Computed values

crystal; space group; theory; energy of mixing from CdIn2O4 and ZnIn2O4 in the Fd-3m structure [meV/atom]
cubic ZnCdIn₄O₈; F4̄3m; WC; 10.36